Simulation summary

Formula, Space group, Method, Energy width ΔE of the hyperbolic window [eV], ⟨ε2^inter⟩ (800–2500 nm)
Sc2Pd2Ga, Immm, r2SCAN, 0.00, 27